{"formula": "MnV2S4", "sg": "C2/m", "xc": "r²SCAN with spin–orbit coupling", "MAE per unit volume [MJ/m³]": 0.012, "magnetocrystalline energy [meV per magnetic atom]": 0.0029}
{"formula": "SrZn2As2", "sg": "P-3m1", "case": "As_Zn", "xc": "hybrid DFT (HSE06)", "remark": "further charges may be stable", "(+/−) thermodynamic transition level above the valence band edge [eV]": 0.64, "(+/−) thermodynamic transition level below the conduction band edge [eV]": 0.50}
{"formula": "CaNi5", "sg": "Imma", "xc": "r²SCAN with spin–orbit coupling", "MAE per unit volume [MJ/m³]": 0.85, "magnetocrystalline energy [meV per magnetic atom]": 0.085, "anisotropy field [T]": 5.7, "magnetic hardness parameter": 2.75, "theoretical limit of the magnetic energy product (BH)_max [kJ/m³]": 28}
{"formula": "NaTa3O8", "sg": "Ibam", "case": "W_Ta, 8j site at (0.24, 0.26, 0)", "xc": "r²SCAN with HSE06 band edges", "emission linewidth at 300 K for hole capture by the 0 charge state [eV]": 0.61}
{"formula": "Ba3P4", "sg": "Fdd2", "case": "holes", "xc": "r²SCAN with spin–orbit coupling", "remark": "The undoped crystal's own electrons and holes change the coefficient by 10 μV/K or more up to 10¹⁸ per cm³ at 600 K and up to 10¹⁹ at 900 K, and the second set's often at heavier doping and lower temperature too. Those values, of which some even have their sign reversed, hang on the gap, and on giving electrons and holes the same relaxation time. r2SCAN usually makes a gap too narrow. HSE06 gives these bands a gap of 1.09 eV", "maximum S²σ/τ at 300 K [×10¹⁰ W/(m K² s)]": 7.3}
{"formula": "Rh6Ir2Pt", "sg": "C2/m", "xc": "DFT (r2SCAN)", "Vzz(Ir) [×10²¹ V/m²]": -0.69, "ηQ(Ir)": 0.64, "unsigned quadrupole coupling constant (QCC) of Ir [MHz]": 13.6, "highest ν_NQR(Ir) [MHz]": 7.27, "Vzz(Pt) [×10²¹ V/m²]": -0.92, "ηQ(Pt)": 0.97}
{"formula": "barium dodecahydro-closo-dodecaborate", "sg": "P31c", "case": "300 K", "xc": "DFT (r2SCAN)", "intragranular κ_lat along the a axis (grain size 100 nm) [W/m·K]": 1.1, "grain-interior phonon thermal conductivity parallel to b at 100 nm grain size [W/m·K]": 1.1, "c-axis lattice thermal conductivity of a single 100 nm grain [W/m·K]": 1.3}
{"formula": "KBr(001)–In(101) interface", "xc": "r²SCAN+rVV10", "equilibrium interfacial distance d0 [Å]": 3.48}
{"formula": "MgCu2", "sg": "Fd-3m", "xc": "SCAN", "compression modulus [GPa]": 105, "observed": "bulk modulus = 89.4 GPa (Voigt average from measured stiffnesses)"}
{"formula": "Rb2AgVS4", "sg": "Fddd", "xc": "r²SCAN with spin–orbit coupling", "intrinsic Sbb(900 K) [μV K⁻¹]": 256}
{"formula": "ScCo2RhC", "sg": "P4/mmm", "xc": "r²SCAN with spin–orbit coupling", "mL(Co) with spins along the c direction [μ_B]": 0.038}
{"formula": "Ba2N2S", "sg": "C2/c", "xc": "r²SCAN+rVV10 shifted to the HSE06 gap", "optical absorption coefficient for vertical transitions at a wavelength of 589 nm [per μm]": 39}
{"formula": "Sr2Au2Ga", "sg": "C2/c", "xc": "DFT (r2SCAN)", "unsigned quadrupole coupling constant (QCC) of Au [MHz]": 414, "highest ν_NQR(Au) [MHz]": 209}
{"formula": "SrPt2ZnAl", "sg": "I-4m2", "xc": "DFT (r2SCAN)", "Vzz(Pt) [×10²¹ V/m²]": -17.8, "ηQ(Pt)": 0.18}
{"formula": "Ba2MnPtO6", "sg": "P-3m1", "xc": "r²SCAN with spin–orbit coupling", "mL(Mn) with spins along the c direction [μ_B]": 0.000}
{"formula": "BaMgSb2", "sg": "P4/nmm", "xc": "r²SCAN+rVV10", "Vzz(Ba) [×10²¹ V/m²]": -0.43, "ηQ(Ba)": 0.00, "unsigned quadrupole coupling constant (QCC) of Ba [MHz]": 2.44, "highest ν_NQR(Ba) [MHz]": 1.22}
{"formula": "Ga2GeTe", "sg": "I-42d", "case": "Ge_Ga", "xc": "hybrid DFT (HSE06)", "(+/0) thermodynamic transition level above the valence band edge [eV]": 1.00, "(+/0) thermodynamic transition level below the conduction band edge [eV]": 0.13, "(0/−) thermodynamic transition level above the valence band edge [eV]": 1.08, "(0/−) thermodynamic transition level below the conduction band edge [eV]": 0.05}
{"formula": "BaPtF", "sg": "R-3m", "xc": "r²SCAN shifted to the HSE06 gap", "optical absorption coefficient for vertical transitions at a wavelength of 589 nm [per μm]": 27}
{"formula": "Sc3Co2", "sg": "P-3m1", "xc": "DFT (r2SCAN)", "remark": "The state that began with all its spins parallel has lost its moments, and lies 17 meV per spin above this order in r2SCAN, which is far less than parallel spins do in the model. So its spins don't follow the model, and none of these values can be relied on", "mean spins by Hirshfeld partitioning (Co) [μB]": 0.69}
{"formula": "Cu2HgGeTe2Se2", "sg": "C2", "xc": "r²SCAN+rVV10", "rms displacement of Cu along the a axis at 298 K [Å]": 0.140, "rms displacement u_rms of Cu along [010] at T = 298 K [Å]": 0.134, "Cu c-axis RMS displacement at 298 K [Å]": 0.133, "rms displacement of Hg along the a axis at 298 K [Å]": 0.147, "rms displacement u_rms of Hg along [010] at T = 298 K [Å]": 0.151, "Hg c-axis RMS displacement at 298 K [Å]": 0.153}
{"formula": "Mg2Au2Zn", "sg": "Immm", "xc": "DFT (r2SCAN)", "Vzz(Au) [×10²¹ V/m²]": 23.6, "ηQ(Au)": 0.76}
{"formula": "YOF", "sg": "Pnma", "case": "O on F's site, in the growth that favours it most", "xc": "r²SCAN with HSE06 band edges", "defect formation energy ΔHD,q (q = 0, EF = EV) [eV]": 1.49, "defect formation energy ΔHD,q (q = -1, EF = EV) [eV]": 2.79}
{"formula": "CoNiSi", "sg": "Pnma", "xc": "r²SCAN with spin–orbit coupling", "orbital magnetic moment of cobalt with spins along [0 1 −0.05] [μ_B]": 0.047}
{"formula": "Ni3IrCu2", "sg": "Fddd", "xc": "DFT (r2SCAN)", "Vzz(Ir) [×10²¹ V/m²]": 1.95, "ηQ(Ir)": 0.97, "unsigned quadrupole coupling constant (QCC) of Ir [MHz]": 38.4, "highest ν_NQR(Ir) [MHz]": 22.0, "ηQ(Cu)": 0.05}